When Pd3Nb2Se8 in Pbam, No. 55 (-2% biaxial strain parallel to (001)) is calculated with DFT (PBEsol) (remark: doubtful), the directionally averaged hole effective mass (harmonic mean) is 0.716 m0.
We ran DFT (PBE) on ZnGeTi2O6 in R3 (-1% biaxial strain in the (0001) plane) and found that its directionally averaged hole effective mass (harmonic mean) is 4.412 m0, its E(ε) − E(0) is 1.793 meV/atom and its mean biaxial stress (tension positive) is -2.542 GPa.
We ran DFT (PBEsol) on a sheet of CdF2 (+3.2% uniaxial strain along a shortest lattice vector, other dimensions held) (remark: doubtful) and found that its directionally averaged hole effective mass (harmonic mean) is 2.828 m0.
We ran LAK on NaIO2H2 in Cmcm, No. 63 (using the NaIO2F2 cell parameters) (remark: doubtful) and found that its directionally averaged hole effective mass (harmonic mean) is 2.276 m0.
We ran PBE+D3(BJ) on MoSSe in P-6m2, No. 187 (under uniaxial strain of -1.5% in the [11-20] direction, other dimensions fixed) and found that its directionally averaged hole effective mass (harmonic mean) is 0.823 m0, its E(ε) − E(0) is 3.045 meV/atom and its uniaxial stress (+ tensile, − compressive) is -3.326 GPa.
We ran DFT (PBEsol) on LuGaAl2O6 in Cm, No. 8 (remark: doubtful) and found that its directionally averaged hole effective mass (harmonic mean) is 2.414 m0.
When Hf2Zr2S3Se5 in P3m1 (+2% biaxial strain in the (0001) plane) is calculated with DFT-LDA (remark: doubtful: the gap is so narrow that the bands may be inverted), the directionally averaged hole effective mass (harmonic mean) is 0.495 m0.
When Y3Ga2Al3N8 in Pm, No. 6 is calculated with r2SCAN meta-GGA, the directionally averaged hole effective mass (harmonic mean) is 1.490 m0.
When CsInBrF2 in Imm2, No. 44 is calculated with PBEsol+D3(BJ), the directionally averaged hole effective mass (harmonic mean) is 1.311 m0.
When Rb2SnCl6 in Fm-3m (at 1 GPa) is calculated with RPBE (remark: doubtful), the directionally averaged hole effective mass (harmonic mean) is 1.371 m0.
We ran r2SCAN meta-GGA on wurtz-stannite MgCu2SiSe4 and found that its directionally averaged hole effective mass (harmonic mean) is 0.529 m0.
We ran mBJ on Rb2CaH4 in I4/mmm, No. 139 (-1% biaxial strain parallel to (110)) and found that its directionally averaged hole effective mass (harmonic mean) is 2.992 m0.
We ran r2SCAN meta-GGA on PbCO4 in I41md, No. 109 (remark: doubtful: the gap is so narrow that the bands may be inverted) and found that its directionally averaged hole effective mass (harmonic mean) is 3.751 m0.
When Sc3In2AlN6 in C2/m, No. 12 is calculated with DFT (PBEsol) (remark: doubtful), the directionally averaged hole effective mass (harmonic mean) is 0.696 m0.
When La2ScTaO7 in Cmmm, No. 65 (using the La2LuTaO7 cell parameters) is calculated with RPBE, the directionally averaged hole effective mass (harmonic mean) is 1.469 m0.
When Al4SnO8 in C2/m (+1.5% biaxial strain in the (001) plane, other dimensions held) is calculated with DFT (PBEsol), the directionally averaged hole effective mass (harmonic mean) is 4.624 m0, the E(ε) − E(0) is 6.168 meV/atom and the mean biaxial stress (tension positive) is 6.045 GPa.